Within r2SCAN+rVV10, La4ZnSe2S in P2/m is found to have a La–S nearest-neighbor distance of 2.98 Å, a La–Zn nearest-neighbor distance of 3.02 Å and a La–Se nearest-neighbor distance of 3.04 Å.
Within r2SCAN+U, K2Mn3(HPO3)4 in R-3m is found to have a H–P nearest-neighbor distance of 1.40 Å, a P–O nearest-neighbor distance of 1.53 Å, a Mn–O nearest-neighbor distance of 2.12 Å and a K–O nearest-neighbor distance of 2.86 Å.
Li2HgHfF8 in I-4 was studied in r²SCAN, where its Li–F nearest-neighbor distance equals 1.88 Å, its Hf–F nearest-neighbor distance equals 2.07 Å and its Hg–F nearest-neighbor distance equals 2.33 Å.
Within r2SCAN+U, MgGaCrO4 in P4_122 is found to have a Ga–O nearest-neighbor distance of 1.86 Å, a Cr–O nearest-neighbor distance of 1.98 Å and a Mg–O nearest-neighbor distance of 2.04 Å.
Ag5AuSe3 in P-1 was studied in r²SCAN, where its Au–Se nearest-neighbor distance equals 2.54 Å and its Ag–Se nearest-neighbor distance equals 2.62 Å.
SrCaSb in I4/mmm was studied in r2SCAN+rVV10, where its Ca–Sb nearest-neighbor distance equals 3.32 Å and its Sr–Sb nearest-neighbor distance equals 3.37 Å.
Sr5Mg4In4 in I4/m was studied in r²SCAN, where its Mg–In nearest-neighbor distance equals 2.99 Å and its Sr–In nearest-neighbor distance equals 3.46 Å.
Within r²SCAN, AgNbS4 in P1 is found to have a NN S–S separation of 2.04 Å, an Ag–S nearest-neighbor distance of 2.41 Å and a Nb–S nearest-neighbor distance of 2.52 Å.
SrMoON2 in Pmc2_1 was studied in r²SCAN, where its Mo–N nearest-neighbor distance equals 1.75 Å, its Mo–O nearest-neighbor distance equals 1.90 Å and its Sr–N nearest-neighbor distance equals 2.58 Å.
Ag4SeS in I4_1md was studied in r2SCAN+rVV10, where its Ag–S nearest-neighbor distance equals 2.44 Å and its Ag–Se nearest-neighbor distance equals 2.44 Å.
LaYNi2P2 in P-3m1 was studied in r²SCAN, where its Ni–P nearest-neighbor distance equals 2.27 Å, its Y–P nearest-neighbor distance equals 2.95 Å and its La–Ni nearest-neighbor distance equals 3.07 Å.
BaPdIn2 in Cmcm was studied in r²SCAN, where its Pd–In nearest-neighbor distance equals 2.78 Å and its Ba–Pd nearest-neighbor distance equals 3.23 Å.
Rb4La3AcTe8 in R-3m was studied in r2SCAN+rVV10, where its La–Te nearest-neighbor distance equals 3.25 Å, its Ac–Te nearest-neighbor distance equals 3.32 Å and its Rb–Te nearest-neighbor distance equals 3.62 Å.
Within r²SCAN, Sr5PdAu2 in I4/mcm is found to have a NN Au–Au separation of 2.85 Å, a Sr–Au nearest-neighbor distance of 3.24 Å and a Sr–Pd nearest-neighbor distance of 3.45 Å.
BaNd2CoO5 in Immm was studied in r2SCAN+U, where its Co–O nearest-neighbor distance equals 1.91 Å, its Nd–O nearest-neighbor distance equals 2.36 Å and its Ba–O nearest-neighbor distance equals 2.98 Å.
Within r²SCAN, Sr2NiAuAs2 in P-6m2 is found to have an Au–As nearest-neighbor distance of 2.47 Å, a Ni–As nearest-neighbor distance of 2.47 Å and a Sr–Ni nearest-neighbor distance of 3.24 Å.
Within r²SCAN, Hf3ZrSb2As2 in P3m1 is found to have a Hf–As nearest-neighbor distance of 2.65 Å, a Zr–As nearest-neighbor distance of 2.68 Å and a Hf–Sb nearest-neighbor distance of 2.93 Å.
SrLa3Ge8 in P-4m2 was studied in r²SCAN, where its NN Ge–Ge separation equals 2.46 Å, its La–Ge nearest-neighbor distance equals 3.31 Å and its Sr–Ge nearest-neighbor distance equals 3.38 Å.
SrRu2BP in I4mm was studied in r²SCAN, where its Ru–B nearest-neighbor distance equals 2.12 Å, its Ru–P nearest-neighbor distance equals 2.28 Å and its Sr–Ru nearest-neighbor distance equals 3.28 Å.
Sc3AlN in Cmmm was studied in r²SCAN, where its Sc–N nearest-neighbor distance equals 2.18 Å and its NN Al–Al separation equals 3.02 Å.
Within r²SCAN, Li2AlH5 in Cmcm is found to have an Al–H nearest-neighbor distance of 1.67 Å and a Li–H nearest-neighbor distance of 1.83 Å.
Mg2PdSn2 in C2/m was studied in r²SCAN, where its Pd–Sn nearest-neighbor distance equals 2.70 Å and its Mg–Pd nearest-neighbor distance equals 2.75 Å.
Mg3RhAl3Ge2 in P-62m was studied in r²SCAN, where its Rh–Al nearest-neighbor distance equals 2.56 Å, its Al–Ge nearest-neighbor distance equals 2.61 Å and its Mg–Rh nearest-neighbor distance equals 2.71 Å.
Within r²SCAN, La4IrGe in C2/c is found to have a La–Ir nearest-neighbor distance of 2.83 Å and a La–Ge nearest-neighbor distance of 3.18 Å.
Ti2NbRh5 in Pbam was studied in r²SCAN, where its Nb–Rh nearest-neighbor distance equals 2.57 Å and its Ti–Rh nearest-neighbor distance equals 2.58 Å.
C13H11ClN2O2 in P2_1 was studied in r2SCAN+rVV10, where its C–H nearest-neighbor distance equals 1.08 Å, its O–N nearest-neighbor distance equals 1.22 Å, its C–N nearest-neighbor distance equals 1.33 Å, its NN C–C separation equals 1.34 Å and its C–Cl nearest-neighbor distance equals 1.76 Å.
Within r2SCAN+U, orthorhombic chromium vanadate in Cmcm is found to have a V–O nearest-neighbor distance of 1.65 Å and a Cr–O nearest-neighbor distance of 1.96 Å.
TlAg2BiI6 in R3 was studied in r2SCAN+rVV10, where its Ag–I nearest-neighbor distance equals 3.01 Å, its Bi–I nearest-neighbor distance equals 3.05 Å and its Tl–I nearest-neighbor distance equals 3.37 Å.
Within r2SCAN+rVV10, PtH2I6 in C2/c is found to have a H–I nearest-neighbor distance of 1.64 Å and a Pt–I nearest-neighbor distance of 2.67 Å.
GeSi2As4 in I-42m was studied in r²SCAN, where its Si–As nearest-neighbor distance equals 2.40 Å and its Ge–As nearest-neighbor distance equals 2.46 Å.
Within r²SCAN, Cs2NaCoH6 in P-3m1 is found to have a Co–H nearest-neighbor distance of 1.57 Å, a Na–H nearest-neighbor distance of 2.24 Å and a Cs–H nearest-neighbor distance of 3.04 Å.
Sc3FeCo8 in R3m was studied in r²SCAN, where its NN Co–Co separation equals 2.38 Å, its Sc–Co nearest-neighbor distance equals 2.73 Å and its Fe–Co nearest-neighbor distance equals 2.76 Å.